- α-PbO2-type TiO2 with 1 Mg for Ti and 2 Ta for Ti in 16 formula units, lowest arrangement found, stress-free: PBEsol (remark: the same calculation in r2SCAN+rVV10 missed its lab check; the rutile cell can't hold a distortion that may lower it; these methods wrongly put other TiO2 phases below rutile; the α-PbO2-type cell's phonons weren't tested) ΔE vs. rutile -19.5 meV per formula unit
- α-PbO2-type TiO2 with 1 Mg substituted for Ti and 1 O vacancy per 12 formula units, lowest arrangement found, stress-free: HSE06 on r2SCAN+rVV10 geometries (remark: the same calculation in r2SCAN+rVV10 missed its lab check; these methods wrongly put other TiO2 phases below rutile; the α-PbO2-type cell's phonons weren't tested) ΔE vs. rutile 9.6 meV per formula unit
- α-PbO2-type TiO2 with 1 Y for Ti and 1 Ta for Ti in 8 formula units, lowest arrangement found, stress-free: LDA (remark: the same calculation in r2SCAN+rVV10 missed its lab check; the α-PbO2-type cell is partly reconstructed; these methods wrongly put other TiO2 phases below rutile; the α-PbO2-type cell's phonons weren't tested) ΔE vs. rutile -122.5 meV per formula unit
- α-PbO2-type TiO2 with 2 In substituted for Ti and 1 O vacancy per 12 formula units, lowest arrangement found, stress-free: r2SCAN+rVV10 (remark: this method missed its lab check; the rutile cell can't hold a distortion that may lower it; these methods wrongly put other TiO2 phases below rutile; the α-PbO2-type cell's phonons weren't tested) ΔE vs. rutile -30.1 meV per formula unit